Simulation summary

formula & space group & case & functional & result \\
\hline
KNbN2 & Fd-3m & - & DFT-PBEsol & VRH Poisson's ratio 0.389; aggregate compressional wave velocity V_P 6.419 km/s; polycrystalline shear wave velocity 2.733 km/s; θ_D^el 332.2 K \\
Co2Cu2Fe3 & C2/m & keeping the Ru3Cu2Co2 lattice & DFT-r2SCAN & net magnetic moment μ 1.81 μ_B/atom \\
Au4V & C2/m & -0.8% equibiaxial strain in (001) & DFT-PBEsol & V/N 16.3 Å³ per atom \\
CdK2GeSe3S & Cmm2 & - & DFT-r2SCAN & V/N 27.1 Å³ per atom \\